Computed values

| Formula | System | Theory | Remark | Core-level Hf 4f7/2 binding energy (from the vacuum level of the adsorbate-free surface, calibrated to one measured line) [eV] |
|---|---|---|---|---|
| OH-terminated m-HfO₂(1̄11) (terminal OH: 2.3 nm⁻², bridging OH: 2.3 nm⁻²) | surface Hf atom (bonded to 6 O, and to N of the adsorbate; 1.8 Å below the adsorbate-free surface's top heavy atom; one of 2 alike) beside the adsorbed product of the step O-Hf(NMe2)3* + H2O → O-Hf(NMe2)2(OH)* + HNMe2 (earlier: Hf(NMe2)4 binds at O-H and loses NMe2 as HNMe2), adsorbate coverage of 0.76 per nm² | r2SCAN ΔSCF on r2SCAN+rVV10 geometries | its lab check passed, but had no case like this; its calibration, in a metal, may not carry over; the product may have lower forms; less sure for a transition metal in a compound | 21.34 |